First-principles data

With RPBE molecular dynamics, we obtain for one impact of a neutral 5 eV H atom on reconstructed clean β-Si3N4(0001) (incident along the normal, aimed at a point 0.1 Å from the highest Si atom, on a line that passes 0.10 Å from Si 0.6 Å below the top and 1.66 Å from N at the top, slab at 0 K) (remark: not checked against measurements; one trajectory, not a mean) a number of ruptured substrate bonds in the final configuration of 0.00.